We ran rev-vdW-DF2 on Ru(CO)2 adsorbed on Al-terminated RuAl(100) precovered with 16.7 O per nm² (1.07 nm² cell) (remark: the surface itself rearranges; the layer rearranges into a lower form than its reference; the layer has a lower arrangement that the search missed) and found that its nearest surface Al distance from adsorbate Ru is 2.51 Å, its nearest surface Al distance from adsorbate C is 2.47 Å, its length of the longest Ru-C bond within the adsorbed species is 1.90 Å and its length of the longest C-O bond within the adsorbed species is 1.16 Å.

We ran rev-vdW-DF2 on the Al-precovered Ru(0001) slab (13.2 Al atoms/nm²) with adsorbed Ru(acac)3 (1.59 nm² cell, acac: acetylacetonate) (remark: the surface itself rearranges; the search may have missed a lower arrangement of the layer) and found that its nearest surface Al distance from adsorbate Ru is 3.10 Å, its nearest surface Al distance from adsorbate C is 2.10 Å, its nearest surface Al distance from adsorbate O is 1.76 Å and its length of the longest C-O bond within the adsorbed species is 1.48 Å.